Simulation summary

Within DFT (PBE), rhombohedral Ga7P6As (R3m) is found to have a cell length a of 3.916 Å, a c-axis lattice parameter of 67.14 Å, a mass density of 4.183 g cm⁻³, an average nearest-neighbor distance ⟨dNN⟩ of 2.388 Å, a minimum distance from P to its nearest neighbors of 2.379 Å and a largest P–ligand distance in the first coordination shell of 2.393 Å.
Within DFT (PBEsol), rhombohedral Na2Br3 (R-3c) is found to have a cell length a of 7.934 Å, a c-axis lattice parameter of 15.35 Å, a mass density of 3.400 g cm⁻³ and an average nearest-neighbor distance ⟨dNN⟩ of 2.927 Å.
Within DFT (PBE), orthorhombic Co2NiSi6 (Immm) is found to have a cell length a of 3.800 Å, a unit cell dimension b of 5.374 Å, a c-axis lattice parameter of 11.39 Å, a mass density of 4.929 g cm⁻³ and an average nearest-neighbor distance ⟨dNN⟩ of 2.317 Å.
hexagonal Gd3RuRh (P63/m) was studied in PBE+U, where its cell length a equals 7.692 Å and its c-axis lattice parameter equals 4.828 Å.